When La on Zr's site next to N on O's site in monoclinic ZrO2 (P21/c) (charge +1, spin 1/2, on the O site with 3 Zr at a mean 2.09 Å, about C1 symmetry, nucleus: Zr with 7 O at 2.04 to 2.31 Å, 3.15 Å from the atom with the most spin) is calculated with r2SCAN on HSE06 geometries (remark: the isotropic part is numerically unsure by about 3 MHz; the isotropic part lacks core polarization; in a test radical the isotropic part was over 25% off the all-electron value), the isotropic hyperfine parameter a for zirconium-91 is -15.4 MHz.